First-principles data

With r²SCAN+rVV10, we obtain for Au2S in Pn-3m (spin-restricted) a theoretical direct band gap of 2.30 eV.
With r²SCAN+rVV10, we obtain for Ni2MoS5 in P-6m2 (remark: the magnetic order is undecided) a total magnetic moment per atom of 0.13 μB/atom.
Calculations on In3C in Pmma with r²SCAN yield a total magnetic moment per atom of 0.00 μB/atom.
Calculations on Ti4CoIr in F-43m with r²SCAN yield a heat of formation of -0.53 eV/atom.